First-principles data

## Tm6Ni2Sn intermetallic in Immm
r²SCAN results
elastic constant (C44): 29.7 GPa
elastic constant (C55): 29.3 GPa
elastic constant (C66): 33.6 GPa

## MgSbZr in P4/nmm, #129
r²SCAN results
elastic constant (C11): 115 GPa
elastic constant (C12): 54.4 GPa
elastic constant (C13): 43.6 GPa
elastic constant (C33): 161 GPa
elastic constant (C44): 40.1 GPa
elastic constant (C66): 58.2 GPa

## CaSeF6 in R-3
r²SCAN results
elastic constant (C11): 25.8 GPa
elastic constant (C12): -7.9 GPa
elastic constant (C13): 13.1 GPa
elastic constant (C33): 44.8 GPa
elastic constant (C44): 28.9 GPa
elastic constant (C14): -14.0 GPa

## CuScZnZr in F$\bar{4}$3m, #216
r²SCAN results
elastic constant (C11): 134 GPa
elastic constant (C12): 86.5 GPa
elastic constant (C44): 59.6 GPa